First-principles data

SevenNet-l3i5 (machine-learned potential) run on CoGe2NiPd2 (space group P-4m2, tetragonal) finished: ΔH_mix relative to PdNiGe (P4/nmm) and PdCoGe (P4/nmm) = -11.27 meV atom⁻¹